Simulation summary

r²SCAN+rVV10 run on clean Mo(110) surface, Mo(CO)6 adsorbed on a full inhibitor layer of hexafluoroacetylacetone (enol) (bound by Hhfac → C5HO2F6* + ½ H2; 2.6 per nm²), less one molecule per cell,, 1.54 nm² cell finished: d(O_ads–Mo_surf), shortest = 2.26 Å, height of the precursor Mo atom above the topmost heavy atom of the undisturbed layer = 1.0 Å, Bader charge of the adsorbate = -0.02 e